First-principles data

## Rb6Mn7F20 (space group C2/m)
r2SCAN+U results
maximum on-site magnetic moment: 4.26 μB
saturation magnetisation μ_0M_s: 0.00 T
lowest energy among non-FM spin configurations, referenced to FM: -26 meV per magnetic atom

## CrOF3 (space group P42/mnm)
r2SCAN+rVV10 results
remark: the magnetic order is undecided
net magnetization: 0.20 μB/atom

## β-Y2NCl3
DFT-HSE06 results
calculated energy gap: 3.10 eV

## Gd6MnBi2 (space group P-62m)
DFT-r2SCAN results
mean atomic volume: 29.9 A^3/atom

## LuSF (space group P63/mmc)
r2SCAN+rVV10 results
formation enthalpy: -3.25 eV atom⁻¹

## RhH2 (space group Fm-3m)
DFT-r2SCAN results
calculated density: 8.58 g/cm3
ΔE vs. competing phases: 22 meV atom⁻¹
total density of states (TDOS) at E_F: 0.24 per eV per atom

## KNi4Sb2 (space group R-3m)
r2SCAN+rVV10 results
calculated energy gap: 0.00 eV

## TlSe-type TlInTe2
r2SCAN+rVV10 results
calculated density: 7.27 g/cm3
ΔE vs. competing phases: -82 meV atom⁻¹
atomization energy per atom: 2.98 eV atom⁻¹